Mo(Ga) Σ3 (111)/[1-10] symmetric tilt grain boundary, bcc Mo host with Ga at the boundary, solute coverage of one atom per 0.69 nm² by DFT (PBEsol) (remark: the same calculation in r2SCAN missed its lab check) => minimum segregation energy over all sites, relative to a substitutional site in bulk Mo (negative if bound) -0.48 eV